First-principles data

Within GFN1-xTB (tight binding), monoclinic In3Ga5N8 (space group Pm) ((001) in-plane biaxial strain of +0.5%) is found to have a ΔE vs. the undeformed cell of 0.405 meV per atom and a mean biaxial stress (tension positive) of 0.859 GPa.

hexagonal Be (space group P6_3/mmc) was studied in DFT (PBE), where its electronic DOS in a window of about ±0.2 eV centered on the Fermi energy equals 0.067 states/eV per atom.

Within WC, trigonal NbZrSnO6 (space group P3m1) is found to have an electronic DOS in a window of about ±0.2 eV centered on the Fermi energy of 0.305 states/eV per atom.

orthorhombic KScZr2O6 (space group Pmm2) was studied in MACE-MPA-0 (machine-learned potential), where its ΔH_f equals -3.1 eV/atom.

orthorhombic Sr2ZrTiO6 (space group Amm2) (at 6 GPa) was studied in DFT (PBEsol) (remark: doubtful), where its harmonic mean of the directional hole effective masses equals 1.317 m_e.

Within DFT (PBEsol), monoclinic Ag3Cu2NiSn2 (space group Pm) ((001) in-plane biaxial strain of +4.5%) is found to have a volume of 17 Å3/atom.

orthorhombic V7MnO12F4 (space group Amm2) was studied in r2SCAN meta-GGA, where its magnetic moment per atom equals 0.6 μB/atom.

cubic Ba2YNbO6 (space group Fm-3m) ((001)-plane biaxial strain: +1.5%, cell clamped out of plane) was studied in DFT (PBE) (remark: doubtful), where its electron effective mass equals 0.71 m_e.

Within Tersoff (force field), an atomically thin sheet of BN (in-plane ε_xx = ε_yy = -0.75%) is found to have a ΔE vs. the undeformed cell of 3.518 meV per atom and an average in-plane stress σ_2D (+ tensile, − compressive) of -2.832 N/m.

orthorhombic RuCoNi2Si8 (space group Cmmm) ((001)-plane biaxial strain: +2.25%, cell clamped out of plane) was studied in DFT (PBE), where its electronic DOS in a window of about ±0.4 eV centered on the Fermi energy equals 0.296 states/eV per atom, its ΔE vs. the undeformed cell equals 13.45 meV per atom and its mean biaxial stress (tension positive) equals 6.835 GPa.

monoclinic SbGa4PAs4 (space group Cm) was studied in PBEsol+D3, where its volume equals 24 Å3/atom.

Within SevenNet-l3i5 (machine-learned potential), monoclinic InScO3 (space group C2/m) is found to have a bulk modulus K of 135 GPa.

Within WC, trigonal LaYAl2O6 (space group P-3m1) is found to have a theoretical band gap of 3.4 eV.

FeMn2Ni (space group P4/mmm) (on the lattice of FePt2Ni) was studied in DFT-LDA (remark: doubtful), where its electronic DOS in a window of about ±0.2 eV centered on the Fermi energy equals 2.249 states/eV per atom and its largest atomic spin magnetic moment equals 1.744 μB.

Within PBE+D3(BJ), NaGaSeTe (space group P-6m2) is found to have an electronic DOS in a window of about ±0.2 eV centered on the Fermi energy of 0.991 states/eV per atom.

Within PBE+D3, cubic Sr2CuSbO6 (space group Fm-3m) (uniaxial [001] strain of -1%) is found to have a theoretical band gap of 0.0 eV.